Q: What does r²SCAN+rVV10 give for CuZnBr3 [C2/m]?
A: The E_f is -0.69 eV/atom.